Calculated properties

With RPBE, we obtain for B trapped at a vacancy in Fe in Im-3m (ferromagnetic, B next to 14 Fe, including the vacancy's formation, B taken from B2H6 with release of H2) (remark: not checked against measurements) a dissolution energy neglecting zero-point vibrations of 0.78 eV and an E_sol (with ZPE) of 0.39 eV.

With PBEsol ΔSCF on r2SCAN+rVV10 geometries, we obtain for an F atom (in F5W; bonded to W; accepting an H bond from N, accepting an H bond from O; one of 4 alike) of reacted WF6 (split into F5H2NW (with NH2 from the slab, on Hf and O) and F (on Hf)) on aminated (001) surface of monoclinic HfO2 with 3.8 bridging NH2 and 3.8 bridging OH groups per nm² (coverage 0.95 per nm²) (remark: not checked against measurements; the surface is metastable, as it has a lower form; other products may be lower) a ΔBE(F 1s) vs. F bonded to W in WF6(g) of -3.60 eV.

With RPBE//rev-vdW-DF2, we obtain for an adlayer of atomic O on Al-terminated NiAl(100) (1.0 nm² cell) (remark: not checked against measurements; the surface itself rearranges) an integral formation energy per adsorbate at 12.1 nm⁻², referred to gaseous O2 of -3.98 eV.

With HSE06 on r2SCAN+rVV10 geometries, we obtain for Mg/Si co-substituted wurtzite Al0.75Sc0.25N with cation-site fractions of 4.17% Mg and 4.17% Si (stress-free, one quasi-random Al32Sc12Si2Mg2N48 cell, lowest unconstrained path found for polarization reversal in 48 formula units) a computed VBM–CBM gap (at the transition state) of 3.99 eV.

Calculations on an In atom (neighbours O at 2.08, 2.16, 2.20 and 2.29 Å; H at 1.73 Å; nearest metal In at 3.26 Å; 1.73 Å from the defect) at two interstitial H from a split H2 (charge 0; as one H on metal and a hydroxyl; the metals nearest to either H are In at 1.7 Å, Ga at 2.5 Å, In at 2.7 Å, In at 2.8 Å and In at 3.0 Å) in amorphous In-Ga oxide (In:Ga = 2:1) with LAK on r2SCAN geometries (remark: such values missed their lab check, which had only other elements; a learned potential made the glass) yield a quadrupole coupling constant C_Q of ¹¹⁵In of -450 MHz and an EFG asymmetry parameter η of 0.34.

Calculations on the reaction Y(py)* + 3 F* → Y vacancy + YF3(py)(g) (py = pyridine) at a top Y atom (originally bonded to 3 O and 3 F) on fluorine-terminated bixbyite-type Y2O3(111) with a F surface density of 3.1 nm⁻² (1.94 nm² cell) with r2SCAN+rVV10 (remark: not checked against measurements; a state may be metastable) yield a desorption energy of the volatile etch product of 7.99 eV.

Calculations on the transition state of the gas-phase abstraction Rh(EtCp)(chd) + OH → Rh(cyclo[C(CHCH3)CHCHCHCH])(chd) + H2O (doublet path; chd: 1,3-cyclohexadiene) with ωB97X-D3(BJ) yield an absolute value of the imaginary frequency of 205 cm^-1, a Hirshfeld charge of the first reactant fragment of 0.04 e and a total spin population on the atoms of the first reactant of 0.24.

With RPBE//rev-vdW-DF2, we obtain for H abstraction from one dmpd ligand, Ru(dmpd)2* → Ru(CH3C(CH)CHC(CH2)CH3)(dmpd)* + H*, on NH-covered Ru(0001) (7.5 nm⁻²) (1.59 nm² cell, dmpd: 2,4-dimethylpentadienyl) (remark: the layer has a lower arrangement that the search missed; it binds differently on the clean surface) a transition-state energy relative to that on the clean surface, both referenced to the gas phase of 2.00 eV.